Computed values

Q: What does MACE-MPA-0+D3(BJ) (machine-learned potential) give for rhombohedral Zn$_{2}$HfGeO$_{6}$ (R3)?
A: The bulk modulus K is 188 GPa.

Q: What does DFT-PBE give for the orthorhombic ordered PdGe$_{0.5}$Si$_{0.5}$(100) surface (Pmn2$_{1}$) (5.2 Å thick film)?
A: The mean density of states in a window of roughly ±0.2 eV centred on E$_{F}$ is 0.383 states/eV per atom.

Task: estimate the HSE06+D3(BJ) result for a Ge dopant on an Al site (Ge_Al) in a sheet of AlCl₃ (25% Ge).
Answer: ionization energy 6.92 eV

Task: estimate the GLLB-SC result for a nanosheet of monoclinic HfS$_{3}$ (hafnium trisulfide) (P2$_{1}$/m) (thickness 1 layer).
Answer: directionally averaged hole effective mass (harmonic mean) 0.521 m_0